Mg₃CdH₂F₆ (C2/m, No. 12)
functional: PBE+D3(BJ)
remark: doubtful: it includes the strain energy of another functional's geometry
mixing energy relative to Mg₃CdF₈ and Mg₃CdH₈ in the Cmmm structure: -27.82 meV/atom